Crystal  System  Functional  Remark  Length of the C–H bond [Å]  Internuclear distance of the carbon-carbon bond [Å]  Vertical offset Δz from the highest non-H atom of the pre-adsorption surface [Å]
pristine am-Al2O3 surface  C atom (bonded to 3 H and C) of intact adsorbed EtOH, at a coverage of 0.90/nm²  r²SCAN+rVV10  one small patch, and a learned potential made the glass; at best metastable, as a reacted form is lower  1.09  1.51  1.6